Simulation summary

| crystal | space group | case | functional | remark | result |
|---|---|---|---|---|---|
| UNi4Al | F-43m | In substituting for Al, 1 in 4 | HSE | - | density of states within about 0.4 eV of the Fermi level 0.705 states/eV per atom |
| orthorhombic NbV4Ru | Amm2 | - | OFR2 | - | density of states within about 0.4 eV of the Fermi level 1.019 states/eV per atom |
| tetragonal Ti2TaNbCo12 | P4/mmm | - | r2SCAN+rVV10 | - | density of states within about 0.4 eV of the Fermi level 0.979 states/eV per atom |
| orthorhombic V15Co | Cmmm | neutral vacant vanadium site (site 4 of 7), 32 atoms/cell | LDA | - | density of states within about 0.4 eV of the Fermi level 1.443 states/eV per atom |
| TaCuZn2 | P4mm | Li substituting for Zn (next to 4 Ta and 8 Zn), 1 in 16 | HSE12 | - | density of states within about 0.4 eV of the Fermi level 0.314 states/eV per atom |
| tetragonal Nb5Ga2Sb | I4/mcm | - | SOGGA | - | density of states within about 0.4 eV of the Fermi level 0.376 states/eV per atom |
| tetragonal SrAl3Si | I4mm | Ge dopant on a Si site, on 1 of 5 sublattice sites | HSE | - | density of states within about 0.4 eV of the Fermi level 0.332 states/eV per atom |
| famatinite-type Cu3AsSe4 | - | vanadium dopant on a Cu site (site 2 of 2), V doping level: 16.7% | r²SCAN | doubtful: the average over energy may be far from the value at the Fermi level itself, and can even change the other way | density of states within about 0.4 eV of the Fermi level 0.325 states/eV per atom |
| trigonal Al2C | P-3m1 | Cd dopant on an Al site, on 1 of 18 sublattice sites | LDA | - | density of states within about 0.4 eV of the Fermi level 0.184 states/eV per atom |
| tetragonal HgBa2CuO4 | P4/mmm | - | r²SCAN | - | density of states within about 0.4 eV of the Fermi level 0.106 states/eV per atom |
| tetragonal RhPd2In4 | I4/mmm | neutral vacant Pd site, 28 atoms/cell | vdW-DF3-opt2 | - | density of states within about 0.4 eV of the Fermi level 0.512 states/eV per atom |
| Zr4TiN5 | R-3m | Hf substituting for Zr (site 2 of 2), 8.33% Hf | r²SCAN | - | density of states within about 0.4 eV of the Fermi level 0.349 states/eV per atom |
| trigonal Nb3S4 | P-3m1 | Mo dopant on a Nb site (site 1 of 2), on 1 of 12 sublattice sites | rVV10 | - | density of states within about 0.4 eV of the Fermi level 0.369 states/eV per atom |
| cubic ZrIn6 | Fm-3m | - | GGA-PBEsol | - | density of states within about 0.4 eV of the Fermi level 0.541 states/eV per atom |
| hexagonal Zr2TiC | P-6m2 | P dopant on a C site, on 1 of 8 sublattice sites | MS-B86bl | doubtful: the average over energy may be far from the value at the Fermi level itself, and can even change the other way | density of states within about 0.4 eV of the Fermi level 0.841 states/eV per atom |
| rhombohedral Y3AlO | R-3m | Sn dopant on an Al site, on 1 of 7 sublattice sites | HSE | - | density of states within about 0.4 eV of the Fermi level 0.563 states/eV per atom |
| tetragonal Ca2Ni3CuGa4 | P-4m2 | neutral Cu antisite on the Ni site (5-fold site), 30 atoms/cell | HISS | - | density of states within about 0.4 eV of the Fermi level 0.382 states/eV per atom |
| purple plague (gold dialuminide) | - | Ti dopant on an Au site, on 1 of 8 sublattice sites | r²SCAN | - | density of states within about 0.4 eV of the Fermi level 0.336 states/eV per atom |
| tetragonal V2Ir9Cu | P4/mmm | - | r²SCAN | - | density of states within about 0.4 eV of the Fermi level 0.759 states/eV per atom |
| Fe6GaSi | P4/mmm | Li substituting for Ga, 1 in 4 | GGA-PBEsol | - | density of states within about 0.4 eV of the Fermi level 0.989 states/eV per atom; spin polarisation near the Fermi level -4.80 %; net spin moment of the cell 43.69 μB; largest spin moment on one atom 2.473 μB |
| triclinic Co3NiPt4 | P1 | - | HISS | - | density of states within about 0.4 eV of the Fermi level 0.263 states/eV per atom; spin polarisation near the Fermi level -13.79 %; largest spin moment on one atom 2.367 μB |
| La6ZnBi2 | P-62m | Al substituting for Zn, 25% Al | r2SCAN+D4+SOC | - | density of states within about 0.4 eV of the Fermi level 1.207 states/eV per atom |
| AgCu | R-3m | Cd substituting for Ag (site 3 of 3), 6.67% Cd | r²SCAN | - | density of states within about 0.4 eV of the Fermi level 0.266 states/eV per atom |
| monoclinic Mo10Si5P | C2 | - | WC | - | density of states within about 0.4 eV of the Fermi level 0.723 states/eV per atom |
| Cu2ZnGaTe4 | I-42m | neutral Cu-on-Zn antisite, 32-atom cell | r2SCAN+SOC | - | density of states within about 0.4 eV of the Fermi level 0.442 states/eV per atom |
| tetragonal Nb4FeP | P4/mcc | Ta dopant on a Nb site, on 1 of 16 sublattice sites | GGA-PBEsol | - | density of states within about 0.4 eV of the Fermi level 0.968 states/eV per atom |
| FeB-type titanium monoboride | - | - | N12 | - | density of states within about 0.4 eV of the Fermi level 0.571 states/eV per atom |
| orthorhombic Sr2Mg4SnGe3 | C222 | Ba dopant on a Sr site, on 1 of 6 sublattice sites | r²SCAN | doubtful | density of states within about 0.4 eV of the Fermi level 0.184 states/eV per atom |
| tetragonal W5GeSi9 | I4mm | Ti dopant on a W site (site 3 of 5), Ti doping level: 20% | LAK | - | density of states within about 0.4 eV of the Fermi level 0.193 states/eV per atom |
| tetragonal Sr2Pt4Zn3Ga | P-4m2 | neutral Pt antisite on the Zn site (5-fold site), 30 atoms/cell | GGA-PBEsol | - | density of states within about 0.4 eV of the Fermi level 0.350 states/eV per atom |
| C11b Cr2Al | - | Ni dopant on an Al site, Ni doping level: 20% | HSE | - | density of states within about 0.4 eV of the Fermi level 0.481 states/eV per atom |
| orthorhombic Hf2TaMoSi2 | Pmc2_1 | neutral Mo antisite on the Hf site (9-fold site), 24 atoms/cell | HSE | - | density of states within about 0.4 eV of the Fermi level 0.284 states/eV per atom |